DFT results

Q: What does r2SCAN+SOC give for ZnInGaSeS3 (space group P1)?
A: The energy separation between the VBM and the split-off band is 0.16 eV, the valence-band spin splitting Δ$_v$ is 4 meV, the linear-in-k valence-band spin-splitting parameter is 0.14 eV Å, the conduction-band spin splitting Δ$_c$ is 0.00 meV and the spin-splitting coefficient α for conduction electrons is 0.11 eV Å.

Q: What does r2SCAN+SOC give for Mg$_3$CdS$_4$ (space group No. 215)?
A: The energy separation between the VBM and the split-off band is 0.076 eV, the valence-band spin splitting Δ$_v$ is 0.00 meV and the conduction-band spin splitting Δ$_c$ is 0.00 meV.

Q: What does r2SCAN+SOC give for CsBaRhF$_6$ (space group No. 216)?
A: The energy separation between the VBM and the split-off band is 0.23 eV, the valence-band spin splitting Δ$_v$ is 0.00 meV and the conduction-band spin splitting Δ$_c$ is 0.00 meV.

Task: estimate the r2SCAN+SOC result for Ga2SiS (space group I-42d).
Answer: energy separation between the VBM and the split-off band 0.056 eV, valence-band spin splitting Δ$_v$ 16 meV, linear-in-k valence-band spin-splitting parameter 0.24 eV Å and conduction-band spin splitting Δ$_c$ 15 meV

Q: What does r2SCAN+SOC give for Li$_2$GaAlSe$_4$ (space group No. 82)?
A: The energy separation between the VBM and the split-off band is 0.39 eV, the valence-band spin splitting Δ$_v$ is 0.00 meV, the linear-in-k valence-band spin-splitting parameter is 0.14 eV Å and the conduction-band spin splitting Δ$_c$ is 0.00 meV.

Q: What does r2SCAN+SOC give for Sr2InTaO6 (space group Fm-3m)?
A: The energy separation between the VBM and the split-off band is 0.018 eV, the valence-band spin splitting Δ$_v$ is 0.00 meV, the linear-in-k valence-band spin-splitting parameter is 0.00 eV Å, the conduction-band spin splitting Δ$_c$ is 0.00 meV and the spin-splitting coefficient α for conduction electrons is 0.00 eV Å.

Q: What does r2SCAN+SOC give for NaAsF6 (space group Fm-3m)?
A: The energy separation between the VBM and the split-off band is 0.034 eV, the valence-band spin splitting Δ$_v$ is 0.00 meV, the linear-in-k valence-band spin-splitting parameter is 0.00 eV Å, the conduction-band spin splitting Δ$_c$ is 0.00 meV and the spin-splitting coefficient α for conduction electrons is 0.00 eV Å.

Q: What does r2SCAN+SOC give for Rb$_2$ThTeO$_6$ (space group No. 225)?
A: The energy separation between the VBM and the split-off band is 0.018 eV, the valence-band spin splitting Δ$_v$ is 0.00 meV, the linear-in-k valence-band spin-splitting parameter is 0.00 eV Å, the conduction-band spin splitting Δ$_c$ is 0.00 meV and the spin-splitting coefficient α for conduction electrons is 0.00 eV Å.

Q: What does r2SCAN+SOC give for antifluorite Na2S (space group Fm-3m)?
A: The energy separation between the VBM and the split-off band is 0.074 eV, the valence-band spin splitting Δ$_v$ is 0.00 meV, the linear-in-k valence-band spin-splitting parameter is 0.00 eV Å, the conduction-band spin splitting Δ$_c$ is 0.00 meV and the spin-splitting coefficient α for conduction electrons is 0.00 eV Å.

Task: estimate the r2SCAN+SOC result for Ca2ScGaSe5 (space group Cmc21, No. 36).
Answer: energy separation between the VBM and the split-off band 0.31 eV, valence-band spin splitting Δ$_v$ 0.00 meV, linear-in-k valence-band spin-splitting parameter 0.11 eV Å and conduction-band spin splitting Δ$_c$ 0.00 meV

Q: What does r2SCAN+SOC give for LiAgIn$_2$Se$_4$ (space group No. 82)?
A: The energy separation between the VBM and the split-off band is 0.24 eV, the valence-band spin splitting Δ$_v$ is 0.00 meV, the linear-in-k valence-band spin-splitting parameter is 0.07 eV Å and the conduction-band spin splitting Δ$_c$ is 0.00 meV.

Task: estimate the r2SCAN+SOC result for ZrTiRh$_2$Sb$_2$ (space group No. 6).
Answer: energy separation between the VBM and the split-off band 0.15 eV, valence-band spin splitting Δ$_v$ 0.00 meV and conduction-band spin splitting Δ$_c$ 0.00 meV

Q: What does r2SCAN+SOC give for CsAg$_3$ZrSe$_4$ (space group No. 215)?
A: The energy separation between the VBM and the split-off band is 0.052 eV, the valence-band spin splitting Δ$_v$ is 0.00 meV and the conduction-band spin splitting Δ$_c$ is 0.00 meV.

Q: What does r2SCAN+SOC give for BaSrCdAsP (space group No. 36)?
A: The energy separation between the VBM and the split-off band is 0.15 eV, the valence-band spin splitting Δ$_v$ is 0.00 meV, the linear-in-k valence-band spin-splitting parameter is 0.13 eV Å and the conduction-band spin splitting Δ$_c$ is 0.00 meV.

Task: estimate the r2SCAN+SOC result for cubic perovskite potassium tantalum oxide.
Answer: energy separation between the VBM and the split-off band 0.018 eV, valence-band spin splitting Δ$_v$ 0.00 meV, linear-in-k valence-band spin-splitting parameter 0.00 eV Å, split-off gap in the conduction band 0.44 eV and conduction-band spin splitting Δ$_c$ 0.00 meV

Task: estimate the r2SCAN+SOC result for K$_2$Hg$_2$Te$_2$Se (space group No. 12).
Answer: energy separation between the VBM and the split-off band 0.52 eV, valence-band spin splitting Δ$_v$ 0.00 meV, linear-in-k valence-band spin-splitting parameter 0.00 eV Å, conduction-band spin splitting Δ$_c$ 0.00 meV and spin-splitting coefficient α for conduction electrons 0.00 eV Å

Task: estimate the r2SCAN+SOC result for Sr$_2$TeSe (space group No. 166).
Answer: energy separation between the VBM and the split-off band 0.69 eV, valence-band spin splitting Δ$_v$ 0.00 meV, linear-in-k valence-band spin-splitting parameter 0.00 eV Å, conduction-band spin splitting Δ$_c$ 0.00 meV and spin-splitting coefficient α for conduction electrons 0.00 eV Å

Task: estimate the r2SCAN+SOC result for MgZnSi2As4 (space group I-4).
Answer: energy separation between the VBM and the split-off band 0.28 eV, valence-band spin splitting Δ$_v$ 4 meV, linear-in-k valence-band spin-splitting parameter 0.22 eV Å and conduction-band spin splitting Δ$_c$ 0.00 meV

Q: What does r2SCAN+SOC give for sulvanite Cu3NbSe4 (space group P-43m)?
A: The energy separation between the VBM and the split-off band is 0.052 eV, the valence-band spin splitting Δ$_v$ is 0.00 meV, the conduction-band spin splitting Δ$_c$ is 1 meV and the spin-splitting coefficient α for conduction electrons is 0.06 eV Å.

Task: estimate the r2SCAN+SOC result for LiZn$_2$GaSe$_4$ (space group No. 121).
Answer: energy separation between the VBM and the split-off band 0.38 eV, valence-band spin splitting Δ$_v$ 0.00 meV, linear-in-k valence-band spin-splitting parameter 0.09 eV Å and conduction-band spin splitting Δ$_c$ 0.00 meV

Task: estimate the r2SCAN+SOC result for Cd4BeTe5 (space group I-4).
Answer: energy separation between the VBM and the split-off band 0.85 eV, valence-band spin splitting Δ$_v$ 0.00 meV and conduction-band spin splitting Δ$_c$ 0.00 meV

Task: estimate the r2SCAN+SOC result for Ba$_3$CaS$_4$ (space group No. 65).
Answer: energy separation between the VBM and the split-off band 0.15 eV, valence-band spin splitting Δ$_v$ 0.00 meV, linear-in-k valence-band spin-splitting parameter 0.00 eV Å, conduction-band spin splitting Δ$_c$ 0.00 meV and spin-splitting coefficient α for conduction electrons 0.00 eV Å

Q: What does r2SCAN+SOC give for half-Heusler LiMgP (space group No. 216)?
A: The energy separation between the VBM and the split-off band is 0.052 eV, the valence-band spin splitting Δ$_v$ is 0.00 meV and the conduction-band spin splitting Δ$_c$ is 0.00 meV.

Q: What does r2SCAN+SOC give for MgCdS2 (space group Cm)?
A: The energy separation between the VBM and the split-off band is 0.062 eV, the valence-band spin splitting Δ$_v$ is 0.00 meV, the linear-in-k valence-band spin-splitting parameter is 0.06 eV Å and the conduction-band spin splitting Δ$_c$ is 0.00 meV.